Simulation summary

Within GGA-PBEsol, manganese on the tungsten site in WAl3 (space group #25) (1 in every 8 substituted) is found to have a DOS within ~0.4 eV of EF of 0.362 states/eV per atom, a near-EF spin polarization of -2.45 %, a total spin magnetic moment of the cell of 2.112 μB and a largest on-site spin moment of 2.180 μB.

Sn2SbTe4 (space group Fdd2) was studied in HLE17, where its DOS within ~0.4 eV of EF equals 0.461 states/eV per atom.